r2SCAN+rVV10 gives the (401) surface of Ba$_{2}$Al in C2/m a WF of 2.27 eV. Boltzmann equation in r2SCAN+U gives CaCuV$_{2}$O$_{7}$ in P2$_{1}$/c (temperature: 300) (remark: without scattering by spins) an average lattice thermal conductivity at room temperature (r2SCAN+U) of 1.99 W/(m·K), a lattice thermal conductivity along the least conductive direction at room temperature (BTE, r2SCAN+U) of 1.31 W/(m·K) and a lattice thermal conductivity anisotropy κ$_{max}$/κ$_{min}$ at room temperature (r2SCAN+U, BTE) of 1.87. rev-vdW-DF2 predicts that Bi$_{3}$GeSe$_{6}$ in R3 has a density of 6.64 g cm⁻³, an energy above the convex hull of competing phases of 119 meV per atom and a DOS(E$_{F}$) of 0.48 per eV per atom. r2SCAN meta-GGA predicts that Ti$_{6}$ZnSn in P$\bar{6}$m2 has a shear elastic modulus of 43 GPa and a Young's modulus (Y) of 115 GPa. r2SCAN meta-GGA gives CaRhBi$_{2}$ in Cmcm a red-green coordinate a* minus yellow-blue coordinate b* of -6.1. r2SCAN meta-GGA gives Na$_{2}$CdIn in Pmma a density of 4.72 g cm⁻³, an energy above the convex hull of competing phases of 0 meV per atom, a cohesive energy of the solid of 1.60 eV atom⁻¹ and a DOS(E$_{F}$) of 0.33 per eV per atom. r2SCAN meta-GGA gives Fe$_{2}$Sc$_{2}$S$_{5}$ in Cmc2$_{1}$ a density of 3.90 g cm⁻³, an energy above the convex hull of competing phases of 188 meV per atom and a cohesive energy of the solid of 4.85 eV atom⁻¹. Meep, on r2SCAN with the gap of HSE06 gives BaBe$_{3}$O$_{4}$ in P$\bar{6}$2c an extinction ratio of the wire-grid polariser at a wavelength of 248 nm of 0.1 dB and an optical transmission through the wire-grid polarizer (WGP) at 248 nm of 99 %. r2SCAN meta-GGA predicts that the (010) surface of W$_{2}$OsB$_{2}$ in Pnnm has a WF of 5.13 eV. G0W0 with spin-orbit coupling predicts that monoclinic SrBiO$_{3}$ has a calculated energy band gap of 1.20 eV. r2SCAN meta-GGA predicts that Ba$_{2}$Sr$_{2}$CaTi$_{5}$O$_{15}$ in Pm has a net magnetization of 0.00 μB/atom. r2SCAN meta-GGA predicts that CaSnO$_{3}$ in Pnma has a r2SCAN phonon thermal conductivity in the a direction at room temperature from Boltzmann transport theory of 6.58 W/(m·K), a κ$_{L}$ along b at room temperature (r2SCAN, phonon BTE) of 7.06 W/(m·K), a lattice thermal conductivity along the c axis at room temperature (BTE, r2SCAN) of 6.94 W/(m·K), a MFP below which phonons contribute 50% of κ$_{lat}$ at room temperature (r²SCAN, BTE) of 33.8 nm, a κ$_{L}$ (avg., isotopically pure, 300 K, r2SCAN-BTE) of 6.93 W/(m·K) and a four-phonon (4ph) share of scattering among the phonons responsible for heat transport at room temperature from the Peierls–Boltzmann equation in r2SCAN of 12.8 %. Experimentally, it has a thermal conductivity of 0.0302 W/(cm K), or 3.02 W/(m K) (317.9 K, specimen density 5.08 g/cm3, 0.57% water absorption, second run) and a thermal conductivity of 0.0327 W/(cm K) (ceramic, 318.7 K, sample density 5.08 g/cm3, water absorption 0.57%, longitudinal heat flow). r2SCAN+rVV10 gives the (103) surface of Ag3GeTe4 in I-42m a WF of 5.14 eV. r2SCAN+rVV10 gives Os$_{3}$Te$_{8}$ in R$\bar{3}$ an atomic volume of 24.6 Å³/atom. PBEsol+U+V (U and V by linear response) predicts that Sr$_{2}$MnHfO$_{6}$ in I4/m (element: Mn) has a largest atomic magnetic moment from PBEsol+U+V of 2.67 μ_B. phonons at Γ and the response to a field (r2SCAN) gives pyrite-type CdSe$_{2}$ a static dielectric constant ε$_{s}$ (AMSET input) of 16.0 and an effective polar optical phonon energy of 18 meV.